Simulation summary

r2SCAN gives an O atom (bonded to 1 In, 2 Ga and 1 Zn; 3.48 Å from the defect) at an O vacancy holding one H (charge +1; as H on metal; the missing O was bonded to 2 In and 1 Ga; nearest metals In at 2.0 Å, Ga at 2.0 Å, In at 2.1 Å, Ga at 3.0 Å and In at 3.5 Å) in InGaZnO4 in a low-density amorphous state at 5.24 g/cm³ (remark: not checked against measurements; a learned potential made the glass; without the cell's charged background, about 0.2 eV higher per unit of positive charge; with the core hole its sign may differ) an initial-state O 1s binding-energy shift (relative to its element's mean in the defect-free film) of 0.28 eV and an initial-state O 1s binding-energy shift (relative to the same atom without the defect) of -0.27 eV.

rev-vdW-DF2//r2SCAN+rVV10 predicts that the reaction Hf(NMe2)4 → Hf(NMe2)3* + NMe2* (Hf(NMe2)4 = tetrakis(dimethylamido)hafnium) at a full inhibitor layer of benzotriazole (bound by benzotriazole → C6H5N3*; 1.9 per nm²) on pristine Ru(0001) (A = 1.57 nm² per cell) (remark: not checked against measurements; an unconfirmed saddle) has a transition-state energy (relative to the separated reactants) of -0.43 eV, an activation barrier (from the adsorbed state) of 0.54 eV and a shift of the transition-state energy by the inhibitor (inhibited less uninhibited surface, each at its best site) of 2.12 eV.

r2SCAN with HSE06 band edges predicts that Zn on Al's site in α-AlF3 (R-3c) (with the pure elements as reservoirs) (remark: not checked against measurements) has a formation energy with Fermi level in mid gap of 5.91 eV and a most stable charge with Fermi level in mid gap of -1 e.

ωB97M-V//ωB97X-D3(BJ) predicts that the gas-phase dissociation VO(OMe)3⁻ → VO(OMe)2 + OCH3⁻ (remark: not checked against measurements) has a dissociation energy at 0 K of 3.56 eV.

PBE0-D3(BJ) on r2SCAN+rVV10 geometries gives one NH3 molecule in hydrogenated amorphous silicon carbide (SiC:H) with 42% H (modelled as Si40C44H60) (remark: not checked against measurements; the glass is a bond-switching model; in some cells a lower path may be missing) a barrier to permeation (highest point of the easiest path through the glass, relative to the free gas, median over 5 cells) of 1.12 eV and a barrier to diffusion (highest point of the easiest path through the glass, relative to the lowest site, median over 5 cells) of 1.60 eV.

r2SCAN predicts that the Σ5 [001] (430)/(100) asymmetrical tilt grain boundary in face-centered cubic aluminum (remark: not checked against measurements) has a work of separation of 1.59 J/m².

LAK ΔSCF on r2SCAN geometries gives an O atom (neighbours Zn at 2.04 Å (which has 4 O), Zn at 2.04 Å (5 O), In at 2.14 Å (6 O), In at 2.16 Å (6 O)) in amorphous ternary oxide containing indium and zinc in a mole ratio of 1 to 3 (quenched structure 3, no defects) (remark: not checked against measurements; a learned potential made the glass) a core-level O 1s binding-energy shift (relative to its element's mean in the defect-free film) of -0.14 eV.

r2SCAN+rVV10 gives In on Mo's site in 2H-MoS2 (P63/mmc) (remark: a lower state may be missing; the spin is unsure) a unpaired electrons (charge 0) of 1 and a local moment on the In atom (charge 0, in its PAW sphere) of 0.00 μB.

one-shot HSE06 on r2SCAN+rVV10 orbitals and geometries predicts that a vacuum-separated HfO2 (101) slab containing 3 cation planes and constructed from the tetragonal structure (space group P42/nmc) ((a, b, c) = (3.6, 3.6, 5.2) Å for indexing, 2:1 F-for-O exchange on both faces, 4 O replaced per face per 45 Å² cell) (remark: not checked against measurements) has an energy of the crystal that it was cut from relative to the bulk monoclinic (P21/c) phase of 155.5 meV per cation.

PBEsol ΔSCF on r2SCAN+rVV10 geometries predicts that a Zr atom (bonded to 4 Cl, and to 2 O of the surface) of intact adsorbed ZrCl4 on SiO2(101) (α-cristobalite, single SiOH: 4.9 nm⁻²) (areal coverage of 0.61 per square nanometer) (remark: its lab check passed, but had no case like this; its calibration, in a metal, may not carry over; less sure for a transition metal in a compound) has a core-level Zr 3d5/2 binding energy (from the vacuum level of the adsorbate-free surface, calibrated to one measured line) of 187.70 eV.

PBEsol ΔSCF on HSE06 geometries predicts that the mean line of the regular Si atoms inside the amorphous SiO2 in a stack of SiO2 on the polar faces of 4H-SiC (model 3) (remark: one small model of the interface; includes this model's interface dipole) has a core-level Si 2p binding energy (from the valence band maximum of 4H-SiC, calibrated to one measured line) of 102.54 eV.

r2SCAN predicts that brittle cleavage along a (111) sheet of Ga solutes occupying Cu lattice sites in copper (Cu) (Fm-3m, No. 225) (Γ_Ga = 4.52 nm⁻² (1 per 4 primitive 2D cells), cell charge q = 0, cleaved between atomic planes spaced by 2.06 Å) (remark: not checked against measurements) has a change in the rigid work of separation per Ga atom (from the pure crystal's) of -0.52 eV, a peak traction (in rigid separation) of 20.2 GPa and a relative change in the peak traction (from the pure crystal's) of -9.4 %.

PW6B95-D3(BJ) on a saddle from the learned potential OrbMol-v2 gives the gas-phase oxidative addition Ru(CH2CHCHCH2)(CO)2 + H2 → RuH2(CH2CHCHCH2)(CO)2 (remark: not checked against measurements; DFT didn't confirm this saddle) a transition-state electronic energy relative to the separated reactants (singlet path, step 2 of 2) of -50.8 kJ/mol.

HSE06-D3(BJ)//r2SCAN+rVV10 gives the etch step (*Ge)(*GeH)(*Si)Si(OH) + HBr(g) → (*GeH)(*Si)SiBr(OH) + *GeH (HBr breaking the Si-Ge back bond) on dimer-reconstructed (100) face of Si0.5Ge0.5 with OH bound to each dimer's silicon atom and H to its germanium partner, alternating sides along the row (initial d(Si–O) = 1.66 Å, d(Si–Si) = 2.36 Å, d(Si–Ge) = 2.39 and 2.47 Å at the reacting Si, 2.39 Å bond cleaved, 1.22 nm² supercell) (remark: not checked against measurements; one random arrangement of the alloy) an adsorption energy before reaction (negative if bound) of -0.52 eV and a reaction energy (from the separated reactants to the product, at the best site found) of -0.41 eV.

LDA predicts that polar orthorhombic (Pca21) ZrO2 with N on 1.56% of the anion sites and F on 1.56% of the anion sites (stress-free, Zr32O62NF cell, single domain, axis 1 the long one and 3 along the polarization as counted from fluorite) (remark: not checked against measurements) has an elastic constant C11 of 404 GPa, an elastic constant C22 of 394 GPa, an elastic constant C33 of 380 GPa, an elastic constant C23 of 136 GPa, an elastic constant C13 of 129 GPa and an elastic constant C12 of 166 GPa.

rev-vdW-DF2 gives CHNH2/Mo(110) a shortest bond from adsorbate C to surface Mo of 2.13 Å, a shortest bond from adsorbate H to surface Mo of 2.03 Å, a shortest bond from adsorbate N to surface Mo of 2.24 Å, a C-H bond length within the adsorbate of 1.16 Å, a C-N bond length within the adsorbate of 1.44 Å and a longest N-H bond length within the adsorbate of 1.03 Å.